First-principles data

La3YO6 in P3m1, N substituting for O (site 3 of 6), 1 in 18; LDA; cell spin magnetic moment 1 μB
iron oxyfluoride (FeOF) in No. 31, neutral iron vacancy, 24-atom simulation cell; PW91; cell spin magnetic moment 1.948 μB; maximum atom-resolved spin moment 3.339 μB
ordered Sn0.5Si0.5C in No. 156, substitutional bismuth impurity at the tin site (site 3 of 3), doped with 11.1% bismuth; PBE; cell spin magnetic moment 1 μB; maximum atom-resolved spin moment 0.159 μB
carbon dioxide (CO2) in No. 152, substitutional aluminum impurity at the carbon site, 1-in-18 replacement; LDA (remark: doubtful); cell spin magnetic moment 0.000 μB; maximum atom-resolved spin moment 0.000 μB
BFN (Ba2FeNbO6) in No. 123, substitutional nitrogen impurity at the oxygen site (next to 2 Nb), doped with 16.7% nitrogen; HSE06; cell spin magnetic moment 4.513 μB; maximum atom-resolved spin moment 3.914 μB
BVS4 in I-4, Mo substituting for V, 1 in 5; PBE (remark: doubtful: the moment doesn't fit the electron count, so bands are partly filled on this k-mesh); cell spin magnetic moment 0.556 μB; maximum atom-resolved spin moment 0.329 μB
Al3AsSb2 in No. 156, substitutional selenium impurity at the antimony site (site 3 of 4), 1-in-12 replacement; PBE+D3(BJ) (remark: doubtful); cell spin magnetic moment 0.000 μB; maximum atom-resolved spin moment 0.000 μB
Li2SrNb2O7 in Cmcm, neutral H interstitial, 24-atom cell; PBE (remark: doubtful); cell spin magnetic moment 0.250 μB; maximum atom-resolved spin moment 0.036 μB
VS2O8 in No. 146, neutral interstitial lithium, 33-atom simulation cell; PBE; cell spin magnetic moment 4 μB; maximum atom-resolved spin moment 1.176 μB
Li2GaAlTe4 in I-4, Br substituting for Te, 25% Br; PBE; cell spin magnetic moment 0.973 μB; maximum atom-resolved spin moment 0.194 μB
GaAl4N5 in C2/m, neutral N interstitial, 30-atom cell; PBE+D3(BJ); cell spin magnetic moment 1 μB; maximum atom-resolved spin moment 0.280 μB
trisodium vanadate (Na3VO4) in No. 121, neutral vanadium vacancy, 32-atom simulation cell; r2SCAN; cell spin magnetic moment 1 μB; maximum atom-resolved spin moment 0.191 μB
strontium bromide (SrBr2) in No. 62, neutral bromine vacancy (3-fold site), 24-atom simulation cell; RPBE (remark: doubtful); cell spin magnetic moment 0.000 μB; maximum atom-resolved spin moment 0.000 μB
scandium aluminate (ScAlO3) in No. 148, neutral aluminum vacancy, 40-atom simulation cell; LDA; cell spin magnetic moment 2.998 μB; maximum atom-resolved spin moment 0.306 μB
KNaSe in No. 216, substitutional arsenic impurity at the selenium site, 1-in-8 replacement; revPBE+D3(BJ); cell spin magnetic moment 1 μB; maximum atom-resolved spin moment 0.325 μB
AlF3 in Pm-3m, neutral F interstitial, 32-atom cell; PBE+D3(BJ); cell spin magnetic moment 1 μB; maximum atom-resolved spin moment 0.670 μB
ordered In0.5Al0.5P0.5As0.5 in No. 9, neutral arsenic vacancy, 32-atom simulation cell; AM05 (remark: doubtful); cell spin magnetic moment 0.323 μB; maximum atom-resolved spin moment 0.045 μB
ordered Na0.5Li0.5Ta0.5Nb0.5O3 in No. 146, substitutional magnesium impurity at the lithium site, 1-in-4 replacement; PBEsol (remark: doubtful); cell spin magnetic moment 0.246 μB; maximum atom-resolved spin moment 0.044 μB
HfTiO4 in P21212, F substituting for O (next to 2 Hf and 1 Ti), 12.5% F; PBE+U; cell spin magnetic moment 1 μB; maximum atom-resolved spin moment 0.518 μB
Al5GaN6 in No. 157, substitutional carbon impurity at the nitrogen site (site 2 of 3), doped with 5.56% carbon; PBE; cell spin magnetic moment 0.999 μB; maximum atom-resolved spin moment 0.275 μB
potassium bismuth sulfide (KBiS2) in No. 166, neutral bismuth-on-sulfur antisite defect, 28-atom simulation cell; PBEsol; cell spin magnetic moment 0.987 μB; maximum atom-resolved spin moment 0.207 μB
LuAP (LuAlO3) in No. 161, substitutional cadmium impurity at the aluminum site, doped with 25% cadmium; PBEsol; cell spin magnetic moment 0.998 μB; maximum atom-resolved spin moment 0.098 μB
MgSbF5 in No. 14, substitutional iron impurity at the magnesium site, 1-in-4 replacement; PBE; cell spin magnetic moment 4 μB; maximum atom-resolved spin moment 3.647 μB
Li2PNO6 in R32, Pt substituting for Li, 25% Pt; PBE; cell spin magnetic moment 1.08 μB; maximum atom-resolved spin moment 0.808 μB